Calculated properties

InCuMg₂S₄ (I4̄2m), Bi_S defect, 1/16 substitution; MS1 (remark: doubtful); net spin moment of the cell: 0.333 μB; largest spin moment on one atom: 0.095 μB
MgHfO3 (R-3), (10-11) surface, 17.5 Å film; WC; ionization potential: 6.1 eV
Sn₂CuNi₈Sb (Cm), neutral Va_Cu defect, 48-atom supercell, referenced to the pure elements; GGA-PBEsol; formation energy: 0.4 eV
Ba2In3Bi2 (C2/m), (100) surface, 17.3 Å film; GGA-PBEsol; work function: 3.4 eV
LaMgSb₂ (P4/nmm), neutral Mg_Sb defect (8-fold site), 32 atoms per supercell; HSE; density of states within about 0.4 eV of the Fermi level: 0.421 states/eV per atom
Zn₂MgO₃ (C222₁), Al_Mg defect, 1/8 substitution; SevenNet-l3i5 (machine-learned potential); substitution energy: -0.9 eV
TiHf₂Se₆ (P3̄1m), 2D sheet, 4 monolayers; HSE06+D3; cleavage energy: 0.3 J/m2
PdPtSi₂ (P2₁/m), (010) slab, 7.1-Å-thick slab; GGA-PBEsol; work function: 4.9 eV